Computed values

formula	system	functional	remark	result
clean Si(111)-2×2 with adatoms	band of the symmetric Si-H stretch of SiH2 bonded to C and Si (one mode per cell) at the reacting site after the step SiH3CH3(g) → SiH2CH3* + H* (at an adatom and the nearest rest atom (bare Si and bare Si)), 1.5 nm² cell	r²SCAN+rVV10	not checked against measurements; the product may have lower forms	infrared intensity per cell for polarization perpendicular to the surface 7.1 km/mol
α-cristobalite SiO2(101) surface with 4.9 single silanol groups per nm²	band of the O-H stretch of hydrogen-bonded OH bonded to Si (one mode per cell) at the reacting site before the step Zn-O-H* + HfCl4 → Zn-O-HfCl3* + HCl (earlier: ZnMe2 binds at O-H and loses Me as CH4, then H2O replaces the grafted group's Me with OH, releasing CH4), in-plane cell area of 1.6 nm²	GGA-PBEsol	not checked against measurements	infrared intensity per cell for polarization perpendicular to the surface 370 km/mol
pristine amorphous InGaZnO4	band of the antisymmetric deformation of CH3 bonded to Ga (mixed with the antisymmetric deformation of CH3 bonded to Al; 2 modes per cell) at the reacting site before the step AlMe2* → AlMe* + Me* (earlier: AlMe3 monomer dissociates at its bond to Me), in-plane cell area of 1.2 nm²	rev-vdW-DF2	not checked against measurements; one small patch, and a learned potential made the glass	infrared intensity per cell for polarization perpendicular to the surface 2.7 km/mol
clean Rh(111)	band of the Rh-C stretch of CH2 bonded to C and Rh (one mode per cell) at the reacting site after the step ZnEt2 → ZnEt* + Et*, in-plane cell area of 1.0 nm²	GGA-PBEsol	not checked against measurements; the product may have lower forms	infrared intensity per cell for polarization perpendicular to the surface 0.0 km/mol
β-Si3N4(0001) surface terminated with 6.0 NH2 and 6.0 NH per nm²	band of the Hf-N stretch of NH2 bonded to Hf (mixed with the motion of the slab's own bonds; one mode per cell) at the reacting site after the step N-H* + N-Hf(NH2)3* → (N)2Hf(NH2)2* + NH3 (earlier: HfCl4 binds at N-H and loses Cl as HCl, then NH3 replaces the grafted group's Cl with NH2, releasing HCl (three times)), in-plane cell area of 1.5 nm²	rev-vdW-DF2	not checked against measurements; the product may have lower forms; less sure, as it couples to atoms that were held	infrared intensity per cell for polarization perpendicular to the surface 16 km/mol
Ge(100)-(2×1), with one SH and one H on each dimer, and every SH on the same side of the row	band of the antisymmetric C-H stretch of CH3 bonded to Si (6 modes per cell) at the reacting site after the step S-H* + SiMe3(NMe2) → S-SiMe3* + HNMe2, 1.3 nm² cell	GGA-PBEsol	not checked against measurements; the product may have lower forms	infrared intensity per cell for polarization perpendicular to the surface 7.9 km/mol
clean Mo(110)	band of the antisymmetric C-H stretch of CH3 bonded to O (2 modes per cell) at the reacting site before the step OMe* → O* + CH3* (earlier: OMe is adsorbed alone), in-plane cell area of 1.1 nm²	r²SCAN+rVV10	not checked against measurements	infrared intensity per cell for polarization perpendicular to the surface 0.1 km/mol
bare Ru(0001)	band of the antisymmetric Ru-N stretch of N bonded to C and three Ru (2 modes per cell) at the reacting site after the step NMe2* → NMe* + CH3* (earlier: NMe2 is adsorbed alone), 1.0 nm² cell	rev-vdW-DF2	not checked against measurements; the product may have lower forms	infrared intensity per cell for polarization perpendicular to the surface 0.0 km/mol
hydroxylated m-HfO2(-111) with 2.3 terminal and 2.3 bridging OH groups per nm²	band of the bend of CH bonded to two C and Ru (the 5th highest in wavenumber of 6 such; 2 modes per cell) at the reacting site after the step O-H* + RuCp2 → O-Ru(C5H5)* + CpH, in-plane cell area of 1.3 nm²	GGA-PBEsol	not checked against measurements; the product may have lower forms; rough, from few k-points	integrated IR absorption intensity per cell, summed over both in-plane polarisations 21 km/mol
hydroxylated α-Al2O3(0001), with 15.3 bridging OH per nm²	band of the symmetric C-H stretch of CH2 bonded to two C (one mode per cell) at the reacting site after the step Ru(chd)(CO)3 → Ru(chd)(CO)2* + CO (chd = 1,3-cyclohexadiene), 1.4 nm² cell	GGA-PBEsol	not checked against measurements; the product may have lower forms	infrared intensity per cell for polarization perpendicular to the surface 37 km/mol